DFT results

With AM05, we obtain for the Se_P defect (next to 3 Al and 1 In) in trigonal In2AlN2P (space group P3m1) (1 in 6) a density of states within about 0.4 eV of the Fermi energy of 0.090 states/eV per atom.

Calculations on the V_Si (q = 0) defect (site 3 of 5) in trigonal Pb2Ge5Si5 (space group P3m1) (36-atom cell) with TPSS yield a density of states within about 0.4 eV of the Fermi energy of 0.228 states/eV per atom.

Calculations on trigonal Ge2SbGaTe5 (space group P3m1) with rev-vdW-DF2 yield a density of states within about 0.4 eV of the Fermi energy of 0.350 states/eV per atom.

With DFT-r2SCAN, we obtain for the V_Ti (q = 0) defect in orthorhombic TiSe (space group Pnma) (32-atom cell) a density of states within about 0.4 eV of the Fermi energy of 0.659 states/eV per atom.

Calculations on trigonal TiHfNbC3 (space group P3m1) with DFT-PBE yield a density of states within about 0.4 eV of the Fermi energy of 0.255 states/eV per atom.

With DFT-PBEsol, we obtain for the V_W (q = 0) defect in trigonal TiWN (space group P3m1) (27-atom cell) a density of states within about 0.4 eV of the Fermi energy of 0.449 states/eV per atom.

Calculations on L12 YIn3 with optB88-vdW yield a density of states within about 0.4 eV of the Fermi energy of 0.438 states/eV per atom.

With rev-vdW-DF2, we obtain for a substitutional vanadium impurity at the Mo site in hexagonal NbMoS2Se2 (space group P-6m2) (1 in 4) a density of states within about 0.4 eV of the Fermi energy of 0.611 states/eV per atom.

With optB88-vdW, we obtain for Pt2SSe2Te (space group Pm) (remark: doubtful: it relaxed to a cell whose proportions differ from the given one's by over 8%) a density of states within about 0.4 eV of the Fermi energy of 0.258 states/eV per atom, a GH of 29.92 GPa and an E_Hill of 74.85 GPa.

With DFT (LDA), we obtain for the Se_P defect in trigonal MoP (space group P3m1) (1 in 18) a density of states within about 0.4 eV of the Fermi energy of 0.407 states/eV per atom.

Calculations on a neutral H interstitial in BeNi (space group P4/mmm) (under -0.8% of biaxial strain in the (001) plane, 32-atom cell) with DFT-PBEsol yield a density of states within about 0.4 eV of the Fermi energy of 0.388 states/eV per atom.

With DFT (LDA), we obtain for CrGe2Se3 (space group Immm) a density of states within about 0.4 eV of the Fermi energy of 0.275 states/eV per atom, a near-EF spin polarization of 93.82 % and a highest spin moment of any atom of 3.963 μ_B.